{"compound": "La3NbO7", "space_group": "Cmcm", "system": "(110) surface plane, outermost layer a half layer of O, subsurface O, from the bulk band edges", "method": "HSE06 hybrid DFT", "electron affinity χ [eV]": 2.01}
{"compound": "cubic Sr2Si", "space_group": "Fm-3m", "system": "(111) surface plane, outermost layer Sr, subsurface Si, from the bulk band edges", "method": "HSE06 hybrid DFT", "electron affinity χ [eV]": 1.82}
{"compound": "ordered GeSe0.75S0.25", "space_group": "Pmn21", "system": "(010) surface plane, outermost layer Ge2SeS, subsurface Ge2Se2, from the bulk band edges", "method": "HSE06 hybrid DFT", "electron affinity χ [eV]": 3.50}
{"compound": "Sr3Ga2As4", "space_group": "C2/c", "system": "(110) surface plane, outermost layer As, subsurface Ga, from the bulk band edges", "method": "r2SCAN+rVV10", "electron affinity χ [eV]": 2.58}
{"compound": "VS", "space_group": "P63/mmc", "system": "(10-12) surface plane, outermost layer S, subsurface 2 V, from the bulk band edges", "method": "HSE06 hybrid DFT", "electron affinity χ [eV]": 2.26}
{"compound": "mazorite (Ba3(PO4)2)", "system": "(0001) surface plane, outermost layer Ba, subsurface 3 O, from the bulk band edges", "method": "HSE06 hybrid DFT", "electron affinity χ [eV]": -1.75}
{"compound": "Cd2ZnO3", "space_group": "Imm2", "system": "(100) surface, ending in Cd2ZnO3 over Cd2ZnO3, from the bulk band edges", "method": "HSE06 hybrid DFT", "electron affinity χ [eV]": 5.21}
{"compound": "BiZrO4", "space_group": "P-1", "system": "(010) surface plane, outermost layer 2 O, subsurface Bi, from the bulk band edges", "method": "HSE06 hybrid DFT", "electron affinity χ [eV]": 4.02}
{"compound": "SrZr(PO4)2", "space_group": "P-1", "system": "(010) surface plane, outermost layer Sr, subsurface O, from the bulk band edges", "method": "r2SCAN meta-GGA", "electron affinity χ [eV]": 0.54}
{"compound": "La2ScRhO6", "space_group": "P21/c", "system": "(10-1) surface, ending in 2 O over O, from the bulk band edges", "method": "HSE06 hybrid DFT", "electron affinity χ [eV]": 1.75}
{"compound": "SrGe2O5", "space_group": "P-1", "system": "(100) surface plane, outermost layer O, subsurface Sr, from the bulk band edges", "method": "HSE06 hybrid DFT", "electron affinity χ [eV]": 4.24}
{"compound": "C14H18O12S2Zn", "space_group": "P-1", "system": "(10-1) surface plane, outermost layer O (out of CH2O2S), subsurface H2O (out of H4O), 2 H (out of H4O), CH2OS (out of CH2O2S) and C, from the bulk band edges", "method": "HSE06 hybrid DFT", "electron affinity χ [eV]": 3.72}
{"compound": "ZnNi(CN)4", "space_group": "P42/mcm", "system": "(111) surface, ending in half a plane of Ni over ZnCN, from the bulk band edges", "method": "HSE06 hybrid DFT", "electron affinity χ [eV]": 3.09}
{"compound": "Rb2PtS2", "space_group": "Immm", "system": "(001) surface, ending in Rb over PtS2, from the bulk band edges", "method": "HSE06 hybrid DFT", "remark": "The ionisation energy lies outside the usual range, so it may be wrong", "electron affinity χ [eV]": -0.13}
{"compound": "SrGeF6", "space_group": "R-3", "system": "(01-12) surface plane, outermost layer F, subsurface 2 F, from the bulk band edges", "method": "r2SCAN meta-GGA", "electron affinity χ [eV]": 2.53}
{"compound": "LiBa2ReN4", "space_group": "P21/m", "system": "(001) surface plane, outermost layer Ba, subsurface LiN, from the bulk band edges", "method": "HSE06 hybrid DFT", "electron affinity χ [eV]": 0.78}
{"compound": "RbZn4(BO3)3", "space_group": "P2/c", "system": "(001) surface plane, outermost layer a half layer of RbBO, subsurface O, from the bulk band edges", "method": "HSE06 hybrid DFT", "electron affinity χ [eV]": 1.62}
{"compound": "Bi6SeO12", "space_group": "R-3", "system": "(10-11) surface plane, outermost layer O, subsurface Bi, from the bulk band edges", "method": "HSE06 hybrid DFT", "electron affinity χ [eV]": 3.35}
{"compound": "La5Ta2O12", "space_group": "C2/m", "system": "(11-2) surface plane, outermost layer O, subsurface TaO4, from the bulk band edges", "method": "r2SCAN meta-GGA", "electron affinity χ [eV]": 1.68}
{"compound": "ordered ZnSiAs0.5P1.5", "space_group": "C2", "system": "(100) surface plane, outermost layer a half layer of P, subsurface ZnSi, from the bulk band edges", "method": "HSE06 hybrid DFT", "electron affinity χ [eV]": 4.18}
{"compound": "KCaBr3", "space_group": "Pnma", "system": "(010) surface, ending in Br over Ca, from the bulk band edges", "method": "r2SCAN+rVV10", "electron affinity χ [eV]": 1.57}
{"compound": "Ba4P2O", "space_group": "Cmce", "system": "(110) surface plane, outermost layer a half layer of O, subsurface P, from the bulk band edges", "method": "HSE06 hybrid DFT", "electron affinity χ [eV]": 1.61}
{"compound": "SrMgCo2F8", "space_group": "P2/m", "system": "(011) surface plane, outermost layer a half layer of MgF2, subsurface F, from the bulk band edges", "method": "HSE06 hybrid DFT", "electron affinity χ [eV]": 2.14}
{"compound": "AgInTeSe", "space_group": "Cc", "system": "(110) surface plane, outermost layer Te, subsurface In, from the bulk band edges", "method": "HSE06 hybrid DFT", "electron affinity χ [eV]": 4.73}